DFT results

Task: estimate the HISS result for Pb incorporated on the Mg sublattice (4-fold site) in magnesium germanide (Mg2Ge) in #157 (1/18 substitution).
Answer: D(E) averaged from about 0.4 eV below to about 0.4 eV above E_F 0.205 states/eV per atom

Task: estimate the OFR2 result for Cu substituting for In in D019 Ti3In in P63/mmc (16.7% Cu).
Answer: D(E) averaged from about 0.4 eV below to about 0.4 eV above E_F 1.302 states/eV per atom

Q: What does DFT-r2SCAN give for 6H-BaRuO3 in #194?
A: The D(E) averaged from about 0.4 eV below to about 0.4 eV above E_F is 0.642 states/eV per atom.

Q: What does DFT-PBEsol give for a neutral Ag-site vacancy (next to 2 Ag, 6 In and 2 Sn) in intermetallic Ag3In5Sn in #8 (calculated in a cell of 27 atoms)?
A: The D(E) averaged from about 0.4 eV below to about 0.4 eV above E_F is 0.406 states/eV per atom.

Task: estimate the DFT-PBEsol result for Ru2FeAl in R-3m.
Answer: D(E) averaged from about 0.4 eV below to about 0.4 eV above E_F 0.714 states/eV per atom and maximum local spin moment 2.738 μB

Q: What does DFT-HSE06 give for a neutral O interstitial defect in intermetallic MnGa4Al in #140 (calculated in a cell of 24 atoms)?
A: The D(E) averaged from about 0.4 eV below to about 0.4 eV above E_F is 0.335 states/eV per atom, the spin polarisation near the Fermi level is -32.27 % and the maximum local spin moment is 2.940 μB.

Task: estimate the DFT-r2SCAN result for Re incorporated on the Mn sublattice in intermetallic MnFeCo2Ni4 in #12 (1/4 substitution).
Answer: D(E) averaged from about 0.4 eV below to about 0.4 eV above E_F 0.693 states/eV per atom, spin polarisation near the Fermi level -36.29 %, net spin magnetization integrated over the cell 44.78 μB and maximum local spin moment 3.464 μB

Q: What does DFT (LDA) give for Ti incorporated on the Bi sublattice (site 1 of 2) in bismuth selenide (Bi3Se4) in #166 (1/12 substitution)?
A: The D(E) averaged from about 0.4 eV below to about 0.4 eV above E_F is 0.528 states/eV per atom, the spin polarisation near the Fermi level is 23.70 %, the net spin magnetization integrated over the cell is 1.504 μB and the maximum local spin moment is 1.253 μB.

Q: What does DFT-PBEsol give for Zr substituting for Ti (site 2 of 2) in Ti4TaV3C4 in R3m (1 in 8)?
A: The D(E) averaged from about 0.4 eV below to about 0.4 eV above E_F is 0.799 states/eV per atom.

Q: What does HISS give for Ti incorporated on the Sc sublattice (12-fold site) in scandium tin silicide (Sc6Sn2Si) in #157 (1/18 substitution)?
A: The D(E) averaged from about 0.4 eV below to about 0.4 eV above E_F is 0.599 states/eV per atom, the spin polarisation near the Fermi level is -4.01 %, the net spin magnetization integrated over the cell is 3.628 μB and the maximum local spin moment is 1.459 μB.

Q: What does r²SCAN+D3(BJ)-ATM give for a neutral Ca vacancy in CaSb3 in C2/m (32-atom cell)?
A: The D(E) averaged from about 0.4 eV below to about 0.4 eV above E_F is 0.263 states/eV per atom.

Task: estimate the DFT-r2SCAN result for intermetallic FeIr3Ag2Rh10 in #25 (widely separated impurity pair).
Answer: D(E) averaged from about 0.4 eV below to about 0.4 eV above E_F 1.185 states/eV per atom, spin polarisation near the Fermi level 0.60 %, maximum local spin moment 3.428 μB and pair interaction energy (negative = attractive) 0.299 eV

Task: estimate the SOGGA11 result for a neutral Ga-site vacancy (site 3 of 3) in strontium zinc gallium germanide (Sr2ZnGa4Ge3) in #115 (calculated in a cell of 30 atoms).
Answer: D(E) averaged from about 0.4 eV below to about 0.4 eV above E_F 0.287 states/eV per atom

Task: estimate the DFT-PBEsol result for intermetallic Ca2Au10AlGa in #115.
Answer: D(E) averaged from about 0.4 eV below to about 0.4 eV above E_F 0.355 states/eV per atom and excess enthalpy over a mechanical mixture of I-4m2 CaAu5Ga and I-4m2 CaAu5Al -0.846 meV atom⁻¹

Q: What does optB88-vdW give for Se substituting for S (site 2 of 5) in TaW3S5Te3 in Pm (1 in 10)?
A: The D(E) averaged from about 0.4 eV below to about 0.4 eV above E_F is 0.325 states/eV per atom.

Task: estimate the DFT-PBEsol result for Sc incorporated on the Pu sublattice (next to 6 B, 2 Pu and 12 Rh) in plutonium iridium rhodium boride (Pu2Ir3Rh3B4) in #191 (1/4 substitution).
Answer: D(E) averaged from about 0.4 eV below to about 0.4 eV above E_F 1.027 states/eV per atom, spin polarisation near the Fermi level 63.89 %, net spin magnetization integrated over the cell 14.81 μB and maximum local spin moment 4.730 μB